Formula, Theory, Minimum bond length from adsorbed-species carbon to surface nitrogen [Å], Minimum bond length from adsorbed-species carbon to surface titanium [Å], C–C bond length in the adsorbate [Å], Longest C–H bond in the adsorbed species [Å]
CH2C adsorbed on N/Ti-terminated TiN(100), rev-vdW-DF2, 1.40, 2.10, 1.38, 1.10